We ran BEEF-vdW on trigonal KNaCd2Sb2 (P-3m1, no. 164) (remark: doubtful: it includes the strain energy of another functional's geometry) and found that its energy of formation is -0.34 eV per atom.

We ran HSE06 on an atomically thin sheet of CrSCl (bilayer, 0° twist, Cl atop Cr) (remark: doubtful) and found that its ionization potential is 7.87 eV.

When tetragonal La2Lu2SiGeO (I4mm, no. 107) ((1,1) superlattice) is calculated with PBEsol, the density of states within about 0.4 eV of the Fermi level is 0.726 states/eV per atom.

We ran r2SCAN on tetragonal HfCu (P4/nmm, no. 129) and found that its density is 12.05 g/cm³, its mean distance to the nearest neighbour is 2.689 Å, its lattice constant a is 3.257 Å, its lattice constant c is 6.289 Å and its mean distance from Cu to its 14 nearest neighbours is 2.917 Å.

When tetragonal LaScAl2O6 (P4/mmm, no. 123) ((2,2) superlattice) is calculated with PBEsol, the volume is 10.1 Å³ per atom.

We ran r2SCAN on Sr2La2LiCuS2Te4 (C2/m) (2 + 2 superlattice) and found that its hole mass (harmonic mean over directions) is 0.710 m_e.

We ran PET-OMat-S (machine-learned potential) on trigonal Mg2HgAs2 (P3m1, no. 156) and found that its elastic constant C44 is 14.73 GPa, its highest zone-centre vibration of the computed cell is 234.5 cm⁻¹, its Poisson's ratio (Hill average) is 0.377, its longitudinal speed of sound in a polycrystal is 3.479 km/s, its transverse speed of sound in a polycrystal is 1.546 km/s and its elastic Debye temperature is 184.4 K.

We ran HSE06 on Li2LaBiSe4 (P2/m) and found that its lattice constant a is 6.967 Å, its lattice constant b is 4.199 Å, its lattice constant c is 7.250 Å, its density is 5.654 g/cm³, its mean distance to the nearest neighbour is 2.880 Å and its β of the conventional cell is 110.2 °.

We ran HSE06@PBE on an atomically thin sheet of In2SeS (bilayer, 0° twist, S atop In) and found that its calculated band gap is 1.88 eV.

When Au3InBiSb (Cmme) (2 + 2 superlattice) is calculated with HSE06 (remark: doubtful: it includes the strain energy of another functional's geometry), the energy of formation is -0.03 eV per atom.

We ran r²SCAN+rVV10 on orthorhombic Ga4Se4TeS (Imm2, no. 44) ((1,1) superlattice) and found that its onset of strong absorption (10 per μm) is 3.005 eV, its reflectance at 589 nm is 22.15 %, its refractive index at 589 nm is 2.778, its extinction coefficient at 589 nm is 0.005, its refractive index at 193 nm is 1.960 and its extinction coefficient at 193 nm is 1.938.

When monoclinic Hf3Pt2Ni (P2_1/m, no. 11) is calculated with SevenNet-l3i5 (machine-learned potential), the energy of formation is -0.94 eV per atom.